| crystal | space group | system | method | remark | result |
|---|---|---|---|---|---|
| reaction Al(N(CH3)2)I* → Al(N(CH3)2)* + I* on Al-terminated θ-CuAl2(001) | - | - | rev-vdW-DF2 | this method missed its lab check; the surface itself rearranges | activation barrier from the adsorbed reactant 0.57 eV |
| free pair of neutral cesium and tungsten atoms | - | lowest electronic state found, head-on collision, by centre-of-mass energy | scalar-relativistic MP2 | not checked against measurements; lacks spin-orbit coupling, which matters here | distance of closest approach (at 1 eV) 2.334 Å; distance of closest approach (at 3 eV) 2.118 Å; distance of closest approach (at 10 eV) 1.845 Å; distance of closest approach (at 30 eV) 1.583 Å; distance of closest approach (at 100 eV) 1.285 Å |
| RuCp2 adsorbed on bare TiN(111), ending in Ti | - | coverage 1.08 per nm², intact | vdW-DF2 | the same calculation in r2SCAN+rVV10 missed its lab check; partly dissociated, with a bond stretched by over 18%; at best metastable, as a reacted form is lower in r2SCAN+rVV10 | adsorption energy (negative if bound) -2.82 eV |
| splitting of chemisorbed CH2NH2 into adsorbed CHNH2 and a hydrogen adatom on Si-terminated C54-type TiSi2(111) | - | - | rev-vdW-DF2 | not checked against measurements | reaction energy (each species adsorbed separately) 0.27 eV |
| amorphous SiO2 with 4.1 OH per nm² | - | reaction O-H* + SiH3(NSi2H6) → O-SiH3* + disilazane (first ligand exchange), 1.45 nm² cell | transition-state theory on ωB97M-V//r2SCAN+rVV10 with a CCSD(T) cluster correction | r2SCAN+rVV10 missed its lab check on barriers; one patch of a glass that a learned potential made | log10 of the rate of crossing the barrier in s⁻¹ (from the gas at 1 Torr, per free site, 100 °C) -1.0; log10 of the rate of crossing the barrier in s⁻¹ (from the gas at 1 Torr, per free site, 200 °C) -1.0; log10 of the rate of crossing the barrier in s⁻¹ (from the gas at 1 Torr, per free site, 300 °C) -0.9; log10 of the rate of crossing the barrier in s⁻¹ (from the gas at 1 Torr, per free site, 400 °C) -0.9; log10 of the rate constant of crossing the barrier in s⁻¹ (from the adsorbed state, 100 °C) 2.2; log10 of the rate constant of crossing the barrier in s⁻¹ (from the adsorbed state, 200 °C) 4.1 |
| yttrium aluminum garnet (Y3Al5O12) | - | O-site Si | r2SCAN with HSE06 band edges | a charge may not be stable; the host's gap may be too narrow | transition level above valence band (0/-1) 5.22 eV; transition level below conduction band (0/-1) 1.03 eV; transition level above valence band (-1/-2) 5.42 eV; transition level below conduction band (-1/-2) 0.83 eV |
| gaseous RhCp(CO)(PH3)⁻ | - | doublet, anion of: carbonyl(cyclopentadienyl)(phosphine)rhodium | ωB97X-D3(BJ) | - | zero-point energy 3.169 eV |
| Al3Nb | I4/mmm | Nb on Al's site, site of multiplicity 4 and symmetry -4m2, D022 structure | RPBE + dilute-defect thermodynamics with r2SCAN vibrations | not checked against measurements | log10 of the equilibrium concentration per lattice site at 400 °C (stoichiometric crystal) -15.4; log10 of the equilibrium concentration per lattice site at 400 °C (0.2 at.% excess Al) -27.4; log10 of the equilibrium concentration per lattice site at 400 °C (0.2 at.% excess Nb) -6.4 |
| NiSi2 | Fm-3m | - | PBEsol | not checked against measurements | product ρλ of resistivity and mean free path (constant mean free path) 12.9 ×10⁻¹⁶ Ω m² |
| wurtzite Al0.67Sc0.33N with Zn on 4.17% of the cation sites and Ti on 4.17% of the cation sites | - | stress-free, one quasi-random Al28Sc16Ti2Zn2N48 cell, single domain | HSE06 | not checked against measurements | piezoelectric constant e33 2.68 C/m²; piezoelectric constant e31 -0.67 C/m²; piezoelectric constant e15 -0.21 C/m²; piezoelectric constant e31,f of a clamped film -2.53 C/m² |
| EtSH adsorbed on hydroxylated α-Al2O3(0001), with 15.3 bridging OH per nm² | - | coverage 0.73 per nm², intact | r2SCAN+rVV10 | not checked against measurements | adsorption energy (negative if bound) -0.58 eV |
| aqueous protolytic equilibrium [InCl(H2O)5]²⁺ ⇄ [InCl(OH)(H2O)4]⁺ + H⁺ | - | - | r2SCAN-D4/SMD//B3LYP-D4 with no outer waters and a literature proton hydration energy | the same calculation in ωB97M-V/SMD missed its lab check; the method's mean absolute error on like measurements is 4.0 log units | pKa at 25 °C 1.5 |
| c-boron phosphide | - | B-site Hf, charge +1, Hf relaxed off the site, no free-carrier scattering, 1e20 defects/cm³ | r2SCAN + T-matrix and Boltzmann transport | this method missed its lab check on dopants that give free carriers | mean phonon-defect scattering rate from the mass change alone (1.5 THz) 1.4 ns⁻¹; mean phonon-defect scattering rate from the mass change alone (2 THz) 6.1 ns⁻¹; mean phonon-defect scattering rate from the mass change alone (3 THz) 130 ns⁻¹; mean phonon-defect scattering rate from the mass change alone (4 THz) 710 ns⁻¹; mean phonon-defect scattering rate from the mass change alone (6 THz) 80 ns⁻¹; mean phonon-defect scattering rate from the mass change alone (8 THz) 70 ns⁻¹ |
| W (tungsten) | No. 229 | in tension along [110], other stresses relaxed | r²SCAN | past the first instability in r2SCAN | stiffness of the softest long-wavelength acoustic wave (at 22.5% tensile strain) -18.7 GPa |
| OsAl | Pm-3m | C trapped at a vacancy of Os | r²SCAN | not checked against measurements | log10 of the vacancies per host atom needed to trap half of the C (100 °C) -4.4; log10 of the vacancies per host atom needed to trap half of the C (400 °C) -2.8; log10 of the vacancies per host atom needed to trap half of the C (800 °C) -2.1 |
| hydrogen-passivated Si(100)-2×1 surface with one H bonded to each dimer Si atom | - | reaction Si-H* + SiH3(NSi2H6) → Si-NSi2H6* + SiH4 (ligand's swap with surface hydrogen), 1.18 nm² cell | r2SCAN+rVV10 | the saddle covers only part of the step | zero-point correction to the activation barrier (from the adsorbed state) 0.01 eV; zero-point correction to the transition-state energy (relative to the separated reactants) 0.04 eV |